Task: estimate the r2SCAN result for Bi_Sb in Sc₄Ge₂Sb in I4̄2d, no. 122 (substituted fraction x = 1/4).
Answer: density of states within about 0.4 eV of the Fermi energy 0.735 states/eV per atom

Q: What does PBEsol give for Pb_Al in HfPdAgAl in F4̄3m, no. 216 (substituted fraction x = 1/8)?
A: The density of states within about 0.4 eV of the Fermi energy is 0.371 states/eV per atom.

Q: What does PBEsol give for In5Ga2Sn4 in C2/m?
A: The density of states within about 0.4 eV of the Fermi energy is 0.459 states/eV per atom.

Q: What does r2SCAN+SOC give for Hf₂ZrC₃ in C2/m, no. 12?
A: The density of states within about 0.4 eV of the Fermi energy is 0.127 states/eV per atom.

Q: What does v2-sregTM give for Pt₅S₄Se₃Te₃ in P1, no. 1?
A: The density of states within about 0.4 eV of the Fermi energy is 0.248 states/eV per atom.

Q: What does PBEsol give for Ge₃Si₅C₆ in P1, no. 1?
A: The density of states within about 0.4 eV of the Fermi energy is 0.119 states/eV per atom.

Task: estimate the PBEsol result for a neutral In interstitial in BaMg4In8 in C2/m (26-atom cell) (remark: doubtful).
Answer: density of states within about 0.4 eV of the Fermi energy 0.395 states/eV per atom

Task: estimate the HSE06 result for Sr₂Ti₂Bi₂OF₂ in Fmmm, no. 69.
Answer: density of states within about 0.4 eV of the Fermi energy 0.264 states/eV per atom

Task: estimate the mBEEF result for Y_Rh in A15 Cr₃Rh in Pm3̄n, no. 223 (dopant: Y, 12.5%).
Answer: density of states within about 0.4 eV of the Fermi energy 1.192 states/eV per atom

Task: estimate the PBEsol result for NbW in P4/nmm, no. 129.
Answer: density of states within about 0.4 eV of the Fermi energy 0.650 states/eV per atom

Task: estimate the N12 result for C15 TaV2 in Fd-3m.
Answer: density of states within about 0.4 eV of the Fermi energy 1.350 states/eV per atom

Task: estimate the r2SCAN result for Sr substituting for Ba in Ba3MnN3 in P63/m (1 in 12) (remark: doubtful: the cells may be in different spin or electronic states, so their differences needn't come from the stated change).
Answer: density of states within about 0.4 eV of the Fermi energy 0.346 states/eV per atom, spin polarization around the Fermi energy 68.73 %, net magnetic moment of the simulation cell (spin only) 4.005 μ_B and largest atomic spin magnetic moment 1.164 μ_B

Task: estimate the HISS result for neutral v_Ni (site 3 of 3) in Fe₄Pt₃Ni₅ in Pm, no. 6 (supercell of 24 atoms) (remark: doubtful: the cells may be in different spin or electronic states, so their differences needn't come from the stated change).
Answer: density of states within about 0.4 eV of the Fermi energy 0.228 states/eV per atom, spin polarization around the Fermi energy -32.38 %, net magnetic moment of the simulation cell (spin only) 37.03 μ_B and largest atomic spin magnetic moment 3.547 μ_B

Q: What does HSE06 give for In_Mg in MgZn₃Ga₂ in Immm, no. 71 (substituted fraction x = 1/6)?
A: The density of states within about 0.4 eV of the Fermi energy is 0.260 states/eV per atom.

Task: estimate the LDA result for Pd_Pt (6-fold site) in PuPt₅ in F4̄3m, no. 216 (substituted fraction x = 1/20) (remark: not the ground state).
Answer: density of states within about 0.4 eV of the Fermi energy 1.782 states/eV per atom, spin polarization around the Fermi energy 62.11 %, net magnetic moment of the simulation cell (spin only) 15.34 μ_B and largest atomic spin magnetic moment 4.369 μ_B

Q: What does N12 give for neutral v_Nb (next to 7 Mn, 6 Nb and 1 Ru) in Nb₆Mn₅Ru in Immm, no. 71 (supercell of 24 atoms)?
A: The density of states within about 0.4 eV of the Fermi energy is 0.774 states/eV per atom.

Task: estimate the HSE06 result for Sb substituting for Te (site 2 of 2) in Ta2MoSe4Te2 in P3m1 (1 in 8) (remark: doubtful: the cells may differ in a second way, such as a distortion that only some of them made, so their differences needn't come from the stated change).
Answer: density of states within about 0.4 eV of the Fermi energy 0.436 states/eV per atom

Q: What does HSE06 give for neutral Rh_Ni in Mg₄Rh₃Ni in R3̄m, no. 166 (supercell of 32 atoms)?
A: The density of states within about 0.4 eV of the Fermi energy is 0.365 states/eV per atom.

Q: What does mBEEF give for neutral v_Al (12-fold site) in TiRhAl₅ in P4/mmm, no. 123 (supercell of 28 atoms)?
A: The density of states within about 0.4 eV of the Fermi energy is 0.359 states/eV per atom.

Q: What does r2SCAN+SOC give for Sc₁₀Ga₃Sb₃ in P6̄2m, no. 189?
A: The density of states within about 0.4 eV of the Fermi energy is 0.684 states/eV per atom.

Task: estimate the PBEsol result for neutral Gaᵢ in Ga₆NAs₄Sb in Cm, no. 8 (supercell of 36 atoms).
Answer: density of states within about 0.4 eV of the Fermi energy 0.148 states/eV per atom

Q: What does HSE12s give for neutral Hᵢ in YRu₂Zn₂C in P4/mmm, no. 123 (supercell of 24 atoms)?
A: The density of states within about 0.4 eV of the Fermi energy is 0.327 states/eV per atom.

Q: What does HSE12s give for Bi substituting for Co in TiCoSi in P-62m (1 in 9)?
A: The density of states within about 0.4 eV of the Fermi energy is 0.293 states/eV per atom.

Q: What does r2SCAN give for W substituting for Co in delafossite PdCoO2 in R-3m (25% W)?
A: The density of states within about 0.4 eV of the Fermi energy is 0.536 states/eV per atom.